First-principles data

Formula  Space group  expt.  Theory  Result
Y3InO6  Ia-3  -  DFT (r2SCAN)  ρ 5.47 g cm⁻³; signed distance to the hull of all other phases (positive above) 30 meV/atom; E_coh 6.52 eV per atom
SnAs  Pm-3m  -  r2SCAN+rVV10  ρ 7.22 g cm⁻³; signed distance to the hull of all other phases (positive above) 360 meV/atom; E_coh 3.00 eV per atom; DOS(E_F) 0.53 per eV per atom
CsSbSe₂  C2/c, no. 15  CsSbSe2 (P21/c): density 4.92 g/cm³ (direct density measurement)  r2SCAN+rVV10  ρ 4.32 g cm⁻³; signed distance to the hull of all other phases (positive above) 36 meV/atom; E_coh 3.06 eV per atom
YBi3O2S4  P4mm  -  r2SCAN+rVV10  ρ 6.79 g cm⁻³; signed distance to the hull of all other phases (positive above) 35 meV/atom; E_coh 4.37 eV per atom
calcium tantalum nitride (Ca₂TaN₃)  C2/m, no. 12  -  DFT (LDA)  ρ 6.84 g cm⁻³
LuGeF₇  P2₁, no. 4  -  DFT (r2SCAN)  ρ 5.52 g cm⁻³; signed distance to the hull of all other phases (positive above) 13 meV/atom; E_coh 4.99 eV per atom
K2Au3BH4  P3  -  r2SCAN+rVV10  ρ 6.17 g cm⁻³; signed distance to the hull of all other phases (positive above) 51 meV/atom; E_coh 3.22 eV per atom; DOS(E_F) 0.11 per eV per atom
Ge2P2S6  C2/m  -  r2SCAN+rVV10  ρ 2.97 g cm⁻³; signed distance to the hull of all other phases (positive above) 62 meV/atom; E_coh 3.62 eV per atom
Li3Ge2Cl7  P1  -  r2SCAN+rVV10  ρ 2.73 g cm⁻³; E_coh 3.36 eV per atom
Sr2BiSbO6  P21/c  -  DFT (r2SCAN)  ρ 6.80 g cm⁻³; signed distance to the hull of all other phases (positive above) 5 meV/atom; E_coh 4.78 eV per atom
Sr2TiGeO6  P4/mmm  -  DFT (r2SCAN)  ρ 5.67 g cm⁻³; signed distance to the hull of all other phases (positive above) 31 meV/atom; E_coh 5.88 eV per atom
TaNi₃ intermetallic  Pmmn, no. 59  -  DFT (r2SCAN)  ρ 12.36 g cm⁻³; E_coh 5.82 eV per atom; DOS(E_F) 0.59 per eV per atom